Formula & Symmetry & System & measured & Functional & Remark & Result \\
\hline
V$_6$C$_3$O & R3 & - & - & MS0 & - & electronic DOS in a window of about ±0.2 eV centered on the Fermi energy 0.464 states/eV per atom \\
CuFeBr$_2$I$_2$ & C2 & - & - & MACE-MPA-0 (machine-learned potential) & - & VRH shear modulus G 4.77 GPa; Young's modulus (Voigt–Reuss–Hill average) 11.06 GPa; Hill-averaged Poisson ratio 0.161; polycrystalline longitudinal sound velocity 1.717 km/s; polycrystalline shear wave velocity 1.091 km/s; θ$_D$^el 107.3 K \\
Pu$_2$SOBr$_2$ & P$\bar{4}$m2 & - & - & SevenNet-l3i5 (machine-learned potential) & - & mean atomic volume 22.2 A^3/atom \\
Cr$_2$Co$_8$In$_5$Ga & I4/mmm & - & - & DFT (r2SCAN) & - & magnetic moment 0.64 μB/atom \\
Ba2AgLiTe2F2 & P-4m2 & - & - & DFT-PBEsol & - & median photon energy of the optical transitions 4.783 eV \\
SrNiPdSi & R3m & - & - & RPA@r2SCAN & - & ΔE$_f$ -0.53 eV atom⁻¹ \\
CdPbHg$_6$Se$_8$ & Pm & - & - & DFT (r2SCAN) & - & median photon energy of the optical transitions 3.495 eV \\
Ca$_3$PdGa$_3$Ge$_2$ & P$\bar{6}$2m & +2% biaxial strain in the (0001) plane & - & vdW-DF-cx & - & calculated band-gap energy 0.00 eV \\
Mn$_3$AlTe$_6$ & Pm & - & - & DFT (LDA) & - & electronic DOS in a window of about ±0.2 eV centered on the Fermi energy 0.556 states/eV per atom; spin polarization near E$_F$ -21.01 %; largest atomic spin magnetic moment 3.167 μ_B \\
Sc$_4$CoCu$_3$ & P4/mmm & -1.2% biaxial strain in the (001) plane & - & hybrid DFT (HSE06) & doubtful & magnetic moment 0.09 μB/atom \\
MgZnSe$_2$ & P$\bar{6}$m2 & - & - & PET-MAD-S 1.6 (machine-learned potential) & - & bulk modulus 56 GPa \\
Pt & R-3m & - & Pt (Fm-3m): bulk modulus 280 GPa (polycrystal, annealed, commercial purity) & PET-OMat-S (machine-learned potential) & - & bulk modulus 246 GPa \\
alpha-Bi2SeO5 & Aem2 & +3.6% shear strain between [001] and [100] & - & DD-RSH-CAM & - & calculated band-gap energy 4.96 eV \\
CuMo$_8$ & I4/mmm & - & - & SG4 & - & mean atomic volume 15.0 A^3/atom \\
IrPdGe$_2$Si$_2$ & R$\bar{3}$m & - & - & optB88-vdW & - & electronic DOS in a window of about ±0.2 eV centered on the Fermi energy 0.260 states/eV per atom \\
RbAg$_3$F$_6$ & Cmmm & - & - & DFT-PBEsol & - & electronic DOS in a window of about ±0.2 eV centered on the Fermi energy 0.416 states/eV per atom \\
NiCu6 & C2/m & -0.75% uniaxial strain along [010] & - & DFT (r2SCAN) & - & electronic DOS in a window of about ±0.2 eV centered on the Fermi energy 0.413 states/eV per atom; energy relative to the unstrained structure 0.289 meV/atom; uniaxial normal stress (compression negative) -1.215 GPa \\
HfTa$_2$Co$_3$Zn$_6$ & Cmm2 & - & - & DFT-PBEsol & - & frequency of the lowest Γ-point optical mode (negative values denote imaginary frequencies) 78.33 cm-1 \\
La$_2$NiAlO$_6$ & R$\bar{3}$ & spins ferromagnetic & - & LDA+U & - & electronic DOS in a window of about ±0.4 eV centered on the Fermi energy 0.232 states/eV per atom; spin polarization near E$_F$ 93.24 %; largest atomic spin magnetic moment 1.385 μ_B \\
MgZnHg$_4$S$_2$Se$_4$ & Cm & on the lattice of ZnCdHg4S2Se4 & - & DFT (r2SCAN) & - & calculated band-gap energy 0.42 eV \\
LaZrCo2Ge2 & P-3m1 & - & - & RPA@r2SCAN & - & ΔE$_f$ -0.63 eV atom⁻¹ \\
Nb$_6$GeSb & Pm$\bar{3}$ & - & - & DFT-PBEsol & - & mean atomic volume 17.3 A^3/atom \\
Sr$_2$ZrRuO$_6$ & Fm$\bar{3}$m & - & - & PBEsol+SOC & - & magnetic moment 0.20 μB/atom \\
MoSi2-type Au2Al & I4/mmm & - & - & PET-MAD-S 1.6 (machine-learned potential) & - & bulk modulus 130 GPa \\